## YScInN₃ [P3m1, no. 156], -3% equibiaxial strain in (0001), other strain components zero
DD-RSH-CAM results
calculated Eg: 2.11 eV